DFT results

* KCd(NO₂)₃ in R3, #146: DFT (r2SCAN) energy above hull 112 meV/atom, cohesive energy 3.73 eV/atom, density 3.20 g/cm³